Q: What does DFT (r2SCAN) give for the (010) surface of BaNd2Ir2H12Te (space group C2/m)?
A: The surface formation energy is 0.39 J m⁻².